Formula  Symmetry  Theory  Result
tetragonal HfNb$_4$Mo$_5$  P4/mmm  DFT (r2SCAN)  unscreened free-carrier plasma energy ħω_p 6.96 eV; lowest bare plasma energy over all polarisations 6.09 eV; energy of the lowest-lying plasmon 10.90 eV; −Re(ε)/Im(ε) at a wavelength of 633 nm 0.23; solar absorptance α$_s$ (opaque) 32 %; visible light transmittance of a 10 nm film 22 %
tetragonal Sc$_2$Al  I4/mmm  DFT (r2SCAN)  unscreened free-carrier plasma energy ħω_p 3.47 eV; lowest bare plasma energy over all polarisations 3.11 eV; energy of the lowest-lying plasmon 13.66 eV; −Re(ε)/Im(ε) at a wavelength of 633 nm 0.55; solar absorptance α$_s$ (opaque) 43 %; visible light transmittance of a 10 nm film 37 %
rhombohedral YSc$_2$N  R$\bar{3}$m  DFT (r2SCAN)  unscreened free-carrier plasma energy ħω_p 2.26 eV; lowest bare plasma energy over all polarisations 1.42 eV; −Re(ε)/Im(ε) at a wavelength of 633 nm 0.32; solar absorptance α$_s$ (opaque) 49 %; visible light transmittance of a 10 nm film 46 %; mean imaginary part of the interband dielectric function from 800 to 2500 nm 30
orthorhombic SrAu$_4$Al  Cmcm  DFT (r2SCAN)  unscreened free-carrier plasma energy ħω_p 5.00 eV; lowest bare plasma energy over all polarisations 4.00 eV; −Re(ε)/Im(ε) at a wavelength of 633 nm 1.2; solar absorptance α$_s$ (opaque) 24 %; visible light transmittance of a 10 nm film 29 %; hyperbolic bandwidth 0.00 eV
orthorhombic BaCaCuSb$_2$  Cmc2$_1$  r²SCAN+rVV10  unscreened free-carrier plasma energy ħω_p 2.42 eV; lowest bare plasma energy over all polarisations 1.61 eV; energy of the lowest-lying plasmon 1.28 eV; spectral width of the transmission window above the plasmon 0.00 eV; solar absorptance α$_s$ (opaque) 65 %; visible light transmittance of a 10 nm film 49 %
tetragonal Mg$_2$Rh$_5$GaSi$_2$  P4/mbm  DFT (r2SCAN)  unscreened free-carrier plasma energy ħω_p 3.27 eV; lowest bare plasma energy over all polarisations 2.22 eV; energy of the lowest-lying plasmon 19.59 eV; −Re(ε)/Im(ε) at a wavelength of 633 nm 0.08; solar absorptance α$_s$ (opaque) 45 %; visible light transmittance of a 10 nm film 31 %
tetragonal BaPd$_2$In$_2$  P4/nmm  DFT (r2SCAN)  unscreened free-carrier plasma energy ħω_p 4.43 eV; lowest bare plasma energy over all polarisations 3.06 eV; energy of the lowest-lying plasmon 10.09 eV; −Re(ε)/Im(ε) at a wavelength of 633 nm 0.96; solar absorptance α$_s$ (opaque) 33 %; visible light transmittance of a 10 nm film 43 %
Ba2Pt6SiSb  C2/m  DFT (r2SCAN)  unscreened free-carrier plasma energy ħω_p 3.36 eV; lowest bare plasma energy over all polarisations 2.60 eV; energy of the lowest-lying plasmon 11.47 eV; solar absorptance α$_s$ (opaque) 45 %; visible light transmittance of a 10 nm film 24 %; hyperbolic bandwidth 0.00 eV
rhombohedral ZrAg$_2$Zn$_9$  R$\bar{3}$m  DFT (r2SCAN)  unscreened free-carrier plasma energy ħω_p 2.96 eV; lowest bare plasma energy over all polarisations 2.78 eV; energy of the lowest-lying plasmon 12.18 eV; solar absorptance α$_s$ (opaque) 40 %; visible light transmittance of a 10 nm film 18 %; hyperbolic bandwidth 0.00 eV
orthorhombic Mg$_6$InGa$_2$  Immm  DFT (r2SCAN)  unscreened free-carrier plasma energy ħω_p 4.97 eV; lowest bare plasma energy over all polarisations 4.76 eV; energy of the lowest-lying plasmon 12.04 eV; −Re(ε)/Im(ε) at a wavelength of 633 nm 0.83; solar absorptance α$_s$ (opaque) 22 %; visible light transmittance of a 10 nm film 15 %
tetragonal Cu$_4$AgAu$_3$  I4/mmm  DFT (r2SCAN)  unscreened free-carrier plasma energy ħω_p 8.34 eV; lowest bare plasma energy over all polarisations 8.18 eV; −Re(ε)/Im(ε) at a wavelength of 633 nm 1.6; solar absorptance α$_s$ (opaque) 20 %; visible light transmittance of a 10 nm film 43 %; hyperbolic bandwidth 0.00 eV
hexagonal ScHfPt$_4$In$_2$  P$\bar{6}$m2  DFT (r2SCAN)  unscreened free-carrier plasma energy ħω_p 4.52 eV; lowest bare plasma energy over all polarisations 3.48 eV; energy of the lowest-lying plasmon 12.52 eV; solar absorptance α$_s$ (opaque) 47 %; visible light transmittance of a 10 nm film 38 %; hyperbolic bandwidth 0.00 eV
hexagonal Nd$_7$Pt$_3$  P6$_3$mc  DFT (r2SCAN)  unscreened free-carrier plasma energy ħω_p 1.77 eV; lowest bare plasma energy over all polarisations 1.69 eV; energy of the lowest-lying plasmon 11.68 eV; −Re(ε)/Im(ε) at a wavelength of 633 nm 0.35; solar absorptance α$_s$ (opaque) 38 %; visible light transmittance of a 10 nm film 26 %
NbCo2B2  P21/m  DFT (r2SCAN)  unscreened free-carrier plasma energy ħω_p 3.12 eV; lowest bare plasma energy over all polarisations 2.65 eV; energy of the lowest-lying plasmon 21.68 eV; solar absorptance α$_s$ (opaque) 42 %; visible light transmittance of a 10 nm film 19 %; hyperbolic bandwidth 0.00 eV
tetragonal Li$_3$Pt$_2$P  I4$_1$/amd  DFT (r2SCAN)  unscreened free-carrier plasma energy ħω_p 3.89 eV; lowest bare plasma energy over all polarisations 3.13 eV; energy of the lowest-lying plasmon 14.58 eV; solar absorptance α$_s$ (opaque) 44 %; visible light transmittance of a 10 nm film 23 %; hyperbolic bandwidth 0.00 eV
orthorhombic Sr$_2$CuGeSi$_2$  Fmmm  DFT (r2SCAN)  unscreened free-carrier plasma energy ħω_p 1.75 eV; lowest bare plasma energy over all polarisations 1.31 eV; energy of the lowest-lying plasmon 13.11 eV; solar absorptance α$_s$ (opaque) 59 %; visible light transmittance of a 10 nm film 28 %; hyperbolic bandwidth 0.00 eV
Sc2FeRu3  R-3m  DFT (r2SCAN)  unscreened free-carrier plasma energy ħω_p 3.88 eV; lowest bare plasma energy over all polarisations 3.46 eV; energy of the lowest-lying plasmon 9.79 eV; −Re(ε)/Im(ε) at a wavelength of 633 nm 0.34; solar absorptance α$_s$ (opaque) 33 %; visible light transmittance of a 10 nm film 13 %
tetragonal Sn$_2$SbTe  I4$_1$/amd  r²SCAN+rVV10  unscreened free-carrier plasma energy ħω_p 5.80 eV; lowest bare plasma energy over all polarisations 4.65 eV; energy of the lowest-lying plasmon 14.92 eV; −Re(ε)/Im(ε) at a wavelength of 633 nm 0.68; solar absorptance α$_s$ (opaque) 26 %; visible light transmittance of a 10 nm film 12 %
tetragonal MgZr$_4$Zn  P4/mmm  DFT (r2SCAN)  unscreened free-carrier plasma energy ħω_p 3.36 eV; lowest bare plasma energy over all polarisations 2.72 eV; energy of the lowest-lying plasmon 15.10 eV; −Re(ε)/Im(ε) at a wavelength of 633 nm 0.12; solar absorptance α$_s$ (opaque) 41 %; visible light transmittance of a 10 nm film 20 %
CaLaGa4  Immm  DFT (r2SCAN)  unscreened free-carrier plasma energy ħω_p 2.71 eV; lowest bare plasma energy over all polarisations 1.88 eV; energy of the lowest-lying plasmon 13.01 eV; −Re(ε)/Im(ε) at a wavelength of 633 nm 0.08; solar absorptance α$_s$ (opaque) 48 %; visible light transmittance of a 10 nm film 33 %
orthorhombic YSn$_2$Se$_4$  Cmcm  r²SCAN+rVV10  unscreened free-carrier plasma energy ħω_p 2.44 eV; lowest bare plasma energy over all polarisations 2.31 eV; energy of the lowest-lying plasmon 16.61 eV; solar absorptance α$_s$ (opaque) 62 %; visible light transmittance of a 10 nm film 30 %; hyperbolic bandwidth 0.00 eV
tetragonal CaAu$_2$Al$_2$  P4/nmm  DFT (r2SCAN)  unscreened free-carrier plasma energy ħω_p 5.28 eV; lowest bare plasma energy over all polarisations 3.10 eV; energy of the lowest-lying plasmon 8.54 eV; −Re(ε)/Im(ε) at a wavelength of 633 nm 0.99; solar absorptance α$_s$ (opaque) 27 %; visible light transmittance of a 10 nm film 31 %
AgInGa4  C2/m  DFT (r2SCAN)  unscreened free-carrier plasma energy ħω_p 6.41 eV; lowest bare plasma energy over all polarisations 5.37 eV; energy of the lowest-lying plasmon 12.72 eV; −Re(ε)/Im(ε) at a wavelength of 633 nm 1.2; solar absorptance α$_s$ (opaque) 16 %; visible light transmittance of a 10 nm film 11 %
Y3AgN  Imma  DFT (r2SCAN)  unscreened free-carrier plasma energy ħω_p 2.49 eV; lowest bare plasma energy over all polarisations 2.24 eV; energy of the lowest-lying plasmon 11.95 eV; solar absorptance α$_s$ (opaque) 57 %; visible light transmittance of a 10 nm film 40 %; hyperbolic bandwidth 0.00 eV
LaPdPt2Si2  P-3m1  DFT (r2SCAN)  unscreened free-carrier plasma energy ħω_p 4.88 eV; lowest bare plasma energy over all polarisations 1.52 eV; energy of the lowest-lying plasmon 15.46 eV; −Re(ε)/Im(ε) at a wavelength of 633 nm 0.25; solar absorptance α$_s$ (opaque) 41 %; visible light transmittance of a 10 nm film 39 %
hexagonal ErPdTl  P$\bar{6}$2m  DFT (r2SCAN)  unscreened free-carrier plasma energy ħω_p 3.68 eV; lowest bare plasma energy over all polarisations 2.90 eV; energy of the lowest-lying plasmon 11.60 eV; solar absorptance α$_s$ (opaque) 44 %; visible light transmittance of a 10 nm film 24 %; hyperbolic bandwidth 0.00 eV
tetragonal SrNi$_2$GeAs  I4mm  DFT (r2SCAN)  unscreened free-carrier plasma energy ħω_p 4.59 eV; energy of the lowest-lying plasmon 15.45 eV; solar absorptance α$_s$ (opaque) 47 %; visible light transmittance of a 10 nm film 36 %; hyperbolic bandwidth 0.00 eV; mean imaginary part of the interband dielectric function from 800 to 2500 nm 17
orthorhombic Rh$_2$SiAs  Pmc2$_1$  DFT (r2SCAN)  unscreened free-carrier plasma energy ħω_p 3.72 eV; lowest bare plasma energy over all polarisations 2.77 eV; energy of the lowest-lying plasmon 21.06 eV; solar absorptance α$_s$ (opaque) 53 %; visible light transmittance of a 10 nm film 22 %; hyperbolic bandwidth 0.11 eV
AcPt2Si2  P4/nmm  DFT (r2SCAN)  unscreened free-carrier plasma energy ħω_p 4.58 eV; lowest bare plasma energy over all polarisations 2.16 eV; energy of the lowest-lying plasmon 14.84 eV; −Re(ε)/Im(ε) at a wavelength of 633 nm 0.21; solar absorptance α$_s$ (opaque) 43 %; visible light transmittance of a 10 nm film 40 %
tetragonal LaMg$_9$Rh$_2$  I4$_1$/amd  DFT (r2SCAN)  unscreened free-carrier plasma energy ħω_p 2.80 eV; energy of the lowest-lying plasmon 11.27 eV; −Re(ε)/Im(ε) at a wavelength of 633 nm 0.54; solar absorptance α$_s$ (opaque) 32 %; visible light transmittance of a 10 nm film 28 %; hyperbolic bandwidth 0.00 eV
Zr2ZnGe2  C2/m  DFT (r2SCAN)  unscreened free-carrier plasma energy ħω_p 2.18 eV; lowest bare plasma energy over all polarisations 1.80 eV; energy of the lowest-lying plasmon 17.09 eV; solar absorptance α$_s$ (opaque) 46 %; visible light transmittance of a 10 nm film 23 %; hyperbolic bandwidth 0.00 eV
tetragonal CaSc$_3$Se$_4$  P4/mmm  DFT (r2SCAN)  unscreened free-carrier plasma energy ħω_p 4.31 eV; lowest bare plasma energy over all polarisations 2.44 eV; energy of the lowest-lying plasmon 2.09 eV; spectral width of the transmission window above the plasmon 1.01 eV; −Re(ε)/Im(ε) at a wavelength of 633 nm 0.92; solar absorptance α$_s$ (opaque) 47 %